{"formula": "rhombohedral BaCaBiBr", "sg": "R-3m, No. 166", "case": "(10-11) slab, 9.0 Å slab", "xc": "r²SCAN", "ionisation energy [eV]": 3.8}
{"formula": "monoclinic Ti4CrCN4", "sg": "C2/m, No. 12", "case": "V_N (q = 0) defect (next to 1 Cr and 5 Ti), cell size N_atoms = 30", "xc": "PBEsol+DMFT", "remark": "not the ground state", "largest local d moment surviving at long times in the paramagnet [Bohr magnetons]": 1.645, "largest instantaneous d-shell magnetic moment [Bohr magnetons]": 2.388}